Within r²SCAN+rVV10, the (001) surface of CaCoF4 (I41/a) (10.9 Å film) is found to have an electron affinity of 3.6 eV. Within DFT-PBEsol, the (100) surface of CsTl2NbTe4 (I-42m) (12.3 Å film) is found to have an electron affinity of 4.0 eV. NaICl2 (10-10) (No. 194) (film 11.4 angstroms in thickness) was studied in DFT-PBEsol, where its electron affinity equals 4.7 eV. Within HSE03, the (11-20) surface of K2Na2HgAs2 (R-3m) (10.6 Å film) is found to have an electron affinity of 2.4 eV. S replacing Cl (next to 1 Mg and 2 Mn) in a sheet of Mg2MnCl6 (on 1 of 18 sublattice sites) was studied in DFT-r2SCAN (remark: doubtful), where its electron affinity equals 6.2 eV. A sheet of ZrSnS4 was studied in r²SCAN+D3(BJ)-ATM, where its electron affinity equals 5.3 eV. The (10-10) surface of AlSiO3 (P-31m) (16.4 Å film) was studied in rev-vdW-DF2, where its electron affinity equals 2.5 eV. Within DFT-r2SCAN, Ca2AuO2Br (11-20) (No. 166) (film 9.4 angstroms in thickness) is found to have an electron affinity of 1.8 eV. Within DFT-r2SCAN, a (110) thin film of Sr2AuBi (roughly 8 angstroms thick) is found to have an electron affinity of 3.0 eV. ordered In0.8Al0.2As (100) (No. 82) (film 14.2 angstroms in thickness) was studied in r²SCAN+rVV10, where its electron affinity equals 3.8 eV. zinc metagermanate ilmenite (10-11) (film 12.4 angstroms in thickness) was studied in DFT-PBEsol, where its electron affinity equals 5.4 eV. SrHOBr (11-20) (No. 186) (film 4.1 angstroms in thickness) was studied in HISS, where its electron affinity equals 1.7 eV. Within DFT-PBEsol, the (001) surface of Lu2ZrO5 (Cmcm) (10.7 Å film) is found to have an electron affinity of 1.4 eV. A (100) slab of BiPO4 (bismuth phosphate) (No. 63) (film 10.5 angstroms in thickness) was studied in PBEsol+D3(BJ), where its electron affinity equals 4.1 eV. Within r²SCAN+rVV10, LaCu2InO4 (11-20) (No. 164) (film 3.6 angstroms in thickness) is found to have an electron affinity of 2.9 eV. Within DFT-HSE06, ordered ZnSe0.2Te0.8 (010) (No. 8) (film 6.4 angstroms in thickness) is found to have an electron affinity of 3.4 eV. The (10-10) surface of CsIBr2 (R-3m) (3.7 Å film) was studied in DFT-PBEsol (remark: doubtful: a label or description may not fit the structure that was computed), where its electron affinity equals 3.9 eV. Within HSE03, a (100) slab of SrZnO2 (strontium zinc oxide) (No. 62) (film 5.8 angstroms in thickness) (remark: doubtful: the cells may differ in a second way, such as a distortion that only some of them made, so their differences needn't come from the stated change) is found to have an electron affinity of 3.1 eV. Within DFT-r2SCAN, the (11-20) surface of Li2Nb2Se3S (P3m1) (8.6 Å film) is found to have an electron affinity of 4.3 eV. The (010) surface of Ca5ZnO6 (C2/m) (10.0 Å film) was studied in DFT-HSE06, where its electron affinity equals 1.1 eV. A 2D slab of YGaI4 (No. 12) (2-layer) was studied in HISS, where its electron affinity equals 3.6 eV. Within DFT-r2SCAN, a (11-20) slab of LuScO3 (lutetium scandate) (No. 194) (film 7.0 angstroms in thickness) is found to have an electron affinity of 1.6 eV. ordered Mg0.4Zn0.6S0.2Se0.8 (010) (No. 8) (film 4.0 angstroms in thickness) was studied in DFT-HSE06, where its electron affinity equals 3.0 eV. Within HSE06@PBE, a 2D slab of CdCl2 (cadmium chloride) (No. 166) (3-layer) is found to have an electron affinity of 3.9 eV.